First-principles data

| Formula | Case | Method | Smallest eigenvalue of the on-site force-constant matrix of C [eV/Å²] | on-site IFC of C (intermediate axis) [eV/Å²] | Maximum principal value of the onsite force-constant tensor Φ_ii of the carbon atom [eV/Å²] |
|---|---|---|---|---|---|
| beta-Ga2O3 | C atom occupying an O lattice site (CO), threefold-coordinated O site with two tetrahedral Ga neighbors, charge state -1, 1 unpaired electron | HSE06 | 5.6 | 29.3 | 32.5 |